First-principles data

1. IrCo2Ni [I-4m2]: MS-B86bl electronic density of states near the Fermi level (within about 0.4 eV) 0.935 states/eV per atom, degree of spin polarisation around EF -11.05 %, largest local spin magnetic moment μ_spin 1.932 Bohr magnetons
2. HfPd2Si2(100) slab [I4/mmm], thickness t = 3.9 Å: WC work function Φ 4.56 eV
3. TiPdZnAl [F-43m], neutral Ti on the Pd site, 32-atom cell, chemical potentials of the pure elements: r2SCAN+SOC formation enthalpy 1.11 eV
4. Au4GeP10 [R3m], neutral vacancy on the Au sublattice (4-fold site), 30-atom cell, chemical potentials of the pure elements: GGA-PBEsol formation enthalpy 1.09 eV
5. Sc4Ga2CN [P-3m1], neutral Ga on the Sc site (next to 3 C), 32-atom supercell: r²SCAN mean radial displacement of the defect's first coordination shell (positive outward) 0.018 Å, maximum host-atom displacement Δr_max 0.242 Å
6. Rb2P2MnS6 [P21/c]: HSE calculated energy band gap 3.31 eV
7. Al2B6N5P3 [P3m1], Se substituting for P (site 1 of 3), dopant: Se, 8.33%: r²SCAN (remark: doubtful) total spin moment per cell 0.485 Bohr magnetons, largest local spin magnetic moment μ_spin 0.005 Bohr magnetons
8. Ag15InSn4 [P4/mmm], neutral In self-interstitial, 40-atom cell, chemical potentials of the pure elements: GGA-PBEsol (remark: doubtful: the cell, or its vacuum, may be too small for this result) formation enthalpy 2.47 eV
9. pyrite platinum dinitride, Mn substituting for Pt, site fraction 1/16: HSE calculated largest Eg near the Fermi energy 1.310 eV, calculated energy separation between the highest filled and lowest empty states 1.310 eV, total spin moment per cell 3 Bohr magnetons, largest local spin magnetic moment μ_spin 3.253 Bohr magnetons
10. Co2PtNi3(0001) slab [R-3m], thickness t = 18.5 Å: GGA-PBEsol work function Φ 5.15 eV
11. delafossite copper aluminum dioxide [R-3m], Ga substituting for Cu, site fraction 1/7: HSE (remark: doubtful: it includes the strain energy of another functional's geometry) energy of substitution 0.84 eV
12. Pd8AuSn6(10-11) slab [R-3], thickness t = 12.4 Å: HSE electronic density of states near the Fermi level (within about 0.2 eV) 0.344 states/eV per atom
13. Y2Cu6Al [P-3m1]: r2SCAN+SOC electronic density of states near the Fermi level (within about 0.4 eV) 0.463 states/eV per atom
14. Nb2Mo6C3N5 [P3m1]: r²SCAN unit cell dimension a 2.900 Å, c-axis length 22.91 Å
15. WFe5Al4 [P4/mmm]: HSE12s calculated energy band gap 0.00 eV
16. Pd6CuGa [P4/mmm]: WC electronic density of states near the Fermi level (within about 0.4 eV) 0.912 states/eV per atom